First-principles data

Task: estimate the r2SCAN+rVV10 result for Ta_2 cluster on 1L-MoS2 (lowest heaped or upright form) (remark: the heaped form may be barely stable, or a saddle).
Answer: shortest Ta-Ta bond length in the cluster 2.38 Å, d_min(S_surf) 2.33 Å, Σq_Bader over the cluster atoms 1.10 e, Hirshfeld-partitioned net spin moment on the supported cluster 1.4 Bohr magnetons and cluster/support interaction energy with the isolated cluster kept at its adsorbed geometry (positive for attraction) 2.53 eV

Q: What does ωB97M-V//ωB97X-D3(BJ) give for the gas-phase dissociative ionization e⁻ + YCl2(OMe) → YCl(OMe) + Cl⁺ + 2 e⁻ (remark: not checked against measurements)?
A: The minimum energy thermochemically required for the reaction at 0 K is 18.35 eV.

Task: estimate the r2SCAN+rVV10 result for the reaction Al-O + H2O → Al-OH + H-O of one molecule with one Al-O bond in MgAl2O4 glass (at one 1.91 Å bond picked as typical, with the attacked Al bonded to 6 O, and the leaving O to 3 Al and 1 Mg at angles of 91°, 95° and 166° to the bond) (remark: this method missed its lab check on reaction energies; a learned potential made the glass; other bonds change too; the search is unsure in glasses with a metal).
Answer: change in Gibbs free energy on reaction at 1 bar per gaseous species and 25 °C 0.42 eV, change in Gibbs free energy on reaction at 1 bar per gaseous species and 400 °C 1.07 eV and change in Gibbs free energy on reaction at 1 bar per gaseous species and 900 °C 1.89 eV

Task: estimate the HSE06 on r2SCAN geometries result for an O atom (bonded to 3 In and 1 Ga at 2.12 to 2.22 Å) in a-In-Ga-O (cation ratio In:Ga = 1:1) (defect-free, quenched sample 3) (remark: such values missed their lab check; a learned potential made the glass).
Answer: ¹⁷O quadrupole coupling constant (C_Q) 3.33 MHz

Task: estimate the one-shot HSE06 on r2SCAN+rVV10 orbitals and geometries result for an unsupported (100) nanosheet comprising 12 cationic layers of orthorhombic Pca21-HfO2 (polar axis c, bare) (remark: not checked against measurements; the k-mesh can miss a band edge).
Answer: E_vac − E_VBM averaged over both surfaces 8.44 eV, electron affinity averaged over both surfaces 2.91 eV and calculated bandgap (counting any surface states) 5.54 eV

Q: What does B3LYP-D4/C-PCM give for the transition state in the aqueous oxidation of the Ge-Ge bond of GeH3-GeH3 (a cluster model of germanium) by H2O2 (3 further explicit waters, etchant at 1 mol/L, one-step oxidation; at this point: 2 Ge-O bonds form, Ge-Ge breaks, O-O breaks and 4 H transfers)?
A: The internuclear distance of the scissile Ge–Ge bond to the leaving group is 2.642 Å, the unsigned wavenumber of the imaginary mode is 561 cm-1, the d(Ge–O) of the forming bond is 2.332 Å and the angle of the bond being formed to the leaving-group bond is 55 degrees.

Task: estimate the PBEsol result for layered hexagonal (held flat) AlN with B on 16.7% of the cation sites (clamped to the wurtzite phase's (0001) plane at +3% biaxial strain, one quasi-random Al40B8N48 cell) (remark: not checked against measurements).
Answer: energy relative to the wurtzite film 237.2 meV per formula unit

Task: estimate the a mean-field microkinetic model on r2SCAN+rVV10//rev-vdW-DF2 (worse than guessing on published processes) result for thermal ALD of Ni2Si on Ni-terminated δ-Ni2Si(100) (axes b < a < c) from Ni(CH2CHCH2)Cp, then SiH2I2 (doses: 10 Pa for 2 s then 100 Pa for 10 s, with 5 s purges) (remark: this model missed its lab check; growth from the precursor alone may be false; the precursor already loosens a ligand as it lands; the model has no sink for the precursor's carbon, so any that stays limits growth; some by-products' volatility is assumed; saturation is unsure, as dense layers rebuild the surface; no growth of Ni2Si, with solid C favoured; that may be false, as this functional puts deposition too far uphill; a gap in growth may be false, as a full layer can jam in the model).
Answer: net number of Ni atoms deposited per unit area per cycle at 200 °C 0.00 atoms/nm², net number of Si atoms deposited per unit area per cycle at 200 °C 0.00 atoms/nm², net number of Ni atoms deposited per unit area per cycle at 300 °C 0.00 atoms/nm², net number of Si atoms deposited per unit area per cycle at 300 °C 0.00 atoms/nm², net number of Ni atoms deposited per unit area per cycle at 400 °C 0.00 atoms/nm² and net number of Si atoms deposited per unit area per cycle at 400 °C 0.00 atoms/nm²

Task: estimate the LAK ΔSCF on r2SCAN geometries result for a Ga atom (neighbours O at 1.80, 1.83, 1.87 and 1.93 Å; nearest metal Ga at 3.05 Å; 2.4 Å from the defect) at interstitial H (charge +1; as a hydroxyl; nearest metals Ga at 2.4 Å, Zn at 2.6 Å, In at 2.7 Å, Ga at 2.8 Å and In at 2.9 Å) in amorphous In-Ga-Zn-O (In:Ga:Zn = 2:2:1) (remark: not checked against measurements; a learned potential made the glass; without the cell's charged background, about 0.2 eV higher per unit of positive charge).
Answer: Ga 2p XPS binding energy shift vs. the mean over Ga atoms in the defect-free film 0.33 eV

Q: What does HSE06 give for aluminum–titanium co-doped tetragonal ZrO2 (P42/nmc), on 12.5% and 6.25% of cation sites respectively, with 3.12% of O sites vacant as compensation (stress-free, one quasi-random Zr26Al4Ti2O62 cell) (remark: the same calculation in r2SCAN+rVV10 missed its lab check; the tetragonal cell is distorted, and is tetragonal only on average)?
A: The mean static k value at fixed strain is 28.5, the smallest principal component of the clamped static dielectric tensor is 18.5, the median principal value of the static relative permittivity tensor, constant strain is 30.8 and the greatest principal value of the static relative permittivity tensor at zero strain change is 36.3.

Q: What does a collision-limit estimate on ωB97M(2)//PBE0-D3(BJ) give for the gas-phase reaction Re(CO)5 → Re(CO)4 + CO (remark: not checked against measurements)?
A: The upper-limit estimate of log10(k_∞ / s⁻¹) at T = 200 °C is -5.1, the upper-limit estimate of log10(k_∞ / s⁻¹) at T = 300 °C is -1.0 and the upper-limit estimate of log10(k_∞ / s⁻¹) at T = 400 °C is 1.9.

Task: estimate the PBE0-D3(BJ) result for the gas-phase reaction ZrCl3(NEt2) → ZrCl3(NHEt) + C2H4 (remark: not checked against measurements).
Answer: H_TS − H_reactants at 298 K, single step 300.5 kJ/mol and molar entropy of activation for one step at 298 K and 1 bar 5 J/(mol K)

Q: What does HSE06 give for a Sn_{Al} center in corundum (Al2O3) (charge 0, spin 1/2, about C3 symmetry, nucleus: O with 4 Al at 1.86 to 2.01 Å, 3.2 Å from the atom with the most spin, mean of 3 alike) (remark: this charge is never the stable one)?
A: The smallest-magnitude principal value of the ¹⁷O hyperfine tensor is -6.32 MHz, the intermediate-magnitude principal value of the ¹⁷O hyperfine tensor is -6.37 MHz, the ¹⁷O principal hyperfine coupling constant (largest in magnitude) is -9.35 MHz and the core-polarisation term of the isotropic ¹⁷O HFCC is 0.45 MHz.

Task: estimate the optB88-vdW//r2SCAN+rVV10 result for the reaction RuCpEt(CO)2 → Ru(C5H5)(CO)2* + Et* (RuCpEt(CO)2 = dicarbonyl(cyclopentadienyl)(ethyl)ruthenium) on pristine C54-TiSi2(001) (1.57 nm² cell) (remark: r2SCAN+rVV10 missed its lab check on barriers; a higher saddle may lie on the way; the slab has a lower form).
Answer: apparent activation energy relative to the separated reactants -1.38 eV

Task: estimate the r2SCAN result for a Zn atom (neighbours O at 1.93, 1.99, 2.02 and 2.14 Å; nearest metal Zn at 2.71 Å; 3.87 Å from the defect) at an O vacancy holding one H (charge 0; as H on metal; the missing O was bonded to 2 In and 1 Ga; nearest metals Ga at 1.7 Å, In at 2.6 Å, Ga at 2.9 Å, Zn at 3.2 Å and Ga at 3.5 Å) in low-density a-InGaZnO4 (ρ = 5.53 g/cm³) (remark: a learned potential made the glass; it may ionize in a larger cell; this form is never the stable one in HSE06).
Answer: site-projected s spin magnetisation (PAW sphere) 0.005 electrons, p-projected spin density integrated over the atomic PAW sphere 0.001 electrons and n_d↑ − n_d↓ in the atom's PAW sphere 0.003 electrons

Q: What does ωB97M-V//ωB97X-D3(BJ) give for the gas-phase dissociative ionization e⁻ + SnMe2I → SnMeI⁺ + CH3 + 2 e⁻ (remark: not checked against measurements)?
A: The minimum energy thermochemically required for the reaction at 0 K is 9.69 eV.